{"formula": "Al1 Pb3 Zr5", "sg": "P63/mcm, #193", "xc": "r2SCAN meta-GGA", "abs. cross section per particle volume (small sphere in water, 400–700 nm) [μm²/μm³]": 13, "abs. cross section per particle volume (small sphere in water, 700–1350 nm) [μm²/μm³]": 5.0}
{"formula": "La3Mg7Sn4", "sg": "C2/m", "xc": "r2SCAN meta-GGA", "abs. cross section per particle volume (small sphere in water, 400–700 nm) [μm²/μm³]": 14, "abs. cross section per particle volume (small sphere in water, 700–1350 nm) [μm²/μm³]": 4.7}
{"formula": "Al20 Cr2 La1", "sg": "Fd-3m, #227", "xc": "r2SCAN meta-GGA", "abs. cross section per particle volume (small sphere in water, 400–700 nm) [μm²/μm³]": 11, "abs. cross section per particle volume (small sphere in water, 700–1350 nm) [μm²/μm³]": 2.3}
{"formula": "Bi2 Pd1 Sb2 Sr4", "sg": "C2/m, #12", "xc": "r²SCAN+rVV10", "abs. cross section per particle volume (small sphere in water, 400–700 nm) [μm²/μm³]": 15, "abs. cross section per particle volume (small sphere in water, 700–1350 nm) [μm²/μm³]": 2.2}
{"formula": "Sb1 Sc6 Se5", "sg": "C2/m, #12", "xc": "r2SCAN meta-GGA", "abs. cross section per particle volume (small sphere in water, 400–700 nm) [μm²/μm³]": 19, "abs. cross section per particle volume (small sphere in water, 700–1350 nm) [μm²/μm³]": 20}
{"formula": "Ba1 Fe3 Ge2", "sg": "P63/mmc, #194", "xc": "r2SCAN meta-GGA", "abs. cross section per particle volume (small sphere in water, 400–700 nm) [μm²/μm³]": 22, "abs. cross section per particle volume (small sphere in water, 700–1350 nm) [μm²/μm³]": 7.4}
{"formula": "Co2 Ta2 Ti5 Zn1", "sg": "P4/mbm, #127", "xc": "r2SCAN meta-GGA", "abs. cross section per particle volume (small sphere in water, 400–700 nm) [μm²/μm³]": 11, "abs. cross section per particle volume (small sphere in water, 700–1350 nm) [μm²/μm³]": 4.2}
{"formula": "Br1 Ni1 O1", "sg": "P4/nmm, #129", "xc": "r²SCAN+U+rVV10", "abs. cross section per particle volume (small sphere in water, 400–700 nm) [μm²/μm³]": 71, "abs. cross section per particle volume (small sphere in water, 700–1350 nm) [μm²/μm³]": 0.65}
{"formula": "Ir1 Mg6 Rh1 Sr2", "sg": "Fm-3m, #225", "xc": "r2SCAN meta-GGA", "abs. cross section per particle volume (small sphere in water, 400–700 nm) [μm²/μm³]": 17, "abs. cross section per particle volume (small sphere in water, 700–1350 nm) [μm²/μm³]": 14}
{"formula": "Pd1 Pt7 Si2", "sg": "I4/mmm, #139", "xc": "r2SCAN meta-GGA", "abs. cross section per particle volume (small sphere in water, 400–700 nm) [μm²/μm³]": 16, "abs. cross section per particle volume (small sphere in water, 700–1350 nm) [μm²/μm³]": 4.3}
{"formula": "Au2 Ca1 Ga5", "sg": "C2/m, #12", "xc": "r2SCAN meta-GGA", "abs. cross section per particle volume (small sphere in water, 400–700 nm) [μm²/μm³]": 11, "abs. cross section per particle volume (small sphere in water, 700–1350 nm) [μm²/μm³]": 3.4}
{"formula": "Y2Au2Al3", "sg": "C2/m", "xc": "r2SCAN meta-GGA", "abs. cross section per particle volume (small sphere in water, 400–700 nm) [μm²/μm³]": 19, "abs. cross section per particle volume (small sphere in water, 700–1350 nm) [μm²/μm³]": 5.0}